Formula, Symmetry, Case, Method, Result, measured
L12 Pt₃In, -, -, PBE, total magnetic moment per atom 0.00 μB/atom, -
ZrAl₂C₂, P6₃/mmc, -, r²SCAN, crystallographic density Dx 4.20 g/cm^3; cohesive energy Ec 6.05 eV atom⁻¹; electronic DOS g(EF) 0.079 per eV per atom, -
CaAc3, Pm-3m, -, PBE, crystallographic density Dx 6.78 g/cm^3; cohesive energy Ec 3.22 eV atom⁻¹; electronic DOS g(EF) 1.50 per eV per atom, -
PbSbO₂Cl, I4mm, -, rev-vdW-DF2, crystallographic density Dx 7.04 g/cm^3; energy above the convex hull of competing phases 52 meV/atom, "PbSbO2Cl (nadorite, Cmcm): density = 7.02 g/cm³"
Sc₂MgZrAs₄, I4/mmm, pair: Mg Zr, a learned potential, "lowest energy to swap two atoms with a machine-learned force field (MLFF-optimized cells, not reoptimized by DFT) 0.03 eV; ΔE of the lowest-energy other atomic arrangement vs. the reference crystal by machine-learning force field (minimal cells, or any cell if clearly more stable than the reference, MLFF-relaxed and not DFT-relaxed) -8 meV/atom", -
2H-aluminum phosphide, -, -, "the study of doping limits (r2SCAN, against HSE06's band edges)", E_pin(p-type) − E_VBM -0.32 eV; n-type doping limit below the conduction band minimum -0.52 eV, -
TlCaCl₃ (thallium calcium chloride), Pnma, -, DD-r2SCANH with spin-orbit coupling, calculated E_gap 6.38 eV, -
ZrRu6P4, P-6m2, -, PBEsol, total magnetic moment per atom 0.00 μB/atom, -